First-principles data

Q: What does harmonic transition-state theory on RPBE//rev-vdW-DF2 give for the reaction Ru(CH2CHCHCH2)(PhEt)* → Ru(CH2CHCHCH2)* + PhEt* on Ru(0001) precovered with 0.6 PhEt per nm² (1.59 nm² cell, PhEt: ethylbenzene) (remark: may be too fast, as any rise to the separated fragments isn't counted; the reactant is unbound in this method, so this means little)?
A: The log10 of the forward rate constant in s⁻¹ at 200 °C is 13.0, the log10 of the forward rate constant in s⁻¹ at 300 °C is 13.1 and the log10 of the forward rate constant in s⁻¹ at 400 °C is 13.1.

Task: estimate the harmonic transition-state theory on r2SCAN+rVV10//rev-vdW-DF2 result for the reaction Ta(N(CH3)2)2* → Ta(N(CH3)2)* + N(CH3)2* on Al-terminated Al3Ta(110) (remark: the same calculation in rev-vdW-DF2 missed its lab check on barriers).
Answer: log10 of the forward rate constant in s⁻¹ at 200 °C 1.0, log10 of the forward rate constant in s⁻¹ at 300 °C 3.2, log10 of the forward rate constant in s⁻¹ at 400 °C 4.7 and log10 of the reverse rate constant in s⁻¹ at 300 °C, per site at unit coverages 5.5